DFT results

CuBe2AlO4 [R-3m]
functional: r2SCAN+U
volumetric mass density: 4.31 g/cm^3

Mg2Ti2WN5 [P6_3/mmc, No. 194]
functional: r2SCAN
net spin moment: 0.0 μB per atom